DFT results

LDA predicts that Co₄Fe₃ (No. 166) (+2.4% uniaxial strain along [11-20], other dimensions held) has a calculated band gap of 0.00 eV. r2SCAN0 predicts that sodium lanthanum titanate (No. 123) has a calculated band gap of 4.52 eV. GW (G₀W₀@PBE) predicts that AlGa₂As₃ (No. 156) has a calculated band gap of 1.56 eV. HSE06@PBE gives ordered SnS₁.₇₅Se₀.₂₅ (No. 6) (-3% uniaxial strain along [100]) a calculated band gap of 1.37 eV.